DFT results

r2SCAN+U gives Ho2CuB8O16 (space group Pbam) an other spins edge below the valence band top of 0.09 eV and an other spins edge above the conduction band bottom of 2.75 eV. r2SCAN meta-GGA predicts that AmSr₂SbO₆ (space group P2₁/c) has an other spins edge below the valence band top of 2.58 eV and an other spins edge above the conduction band bottom of 1.40 eV.